First-principles data

With r²SCAN, we obtain for the Ba-Pt-Ga compound Ba₂PtGa₅ (space group Cmcm) a bulk resistivity times mean free path along the axis where the product is largest of 64.0 ×10⁻¹⁶ Ω m². With r²SCAN, we obtain for the vanadium chromium zinc carbide V₄Cr₂Zn₃C₃ (space group C2/c) a mean Bader effective charge Q_B of V of 1.22 e, a mean Bader effective charge Q_B of Cr of 0.87 e, a mean Bader effective charge Q_B of Zn of -0.48 e and a mean Bader effective charge Q_B of C of -1.73 e.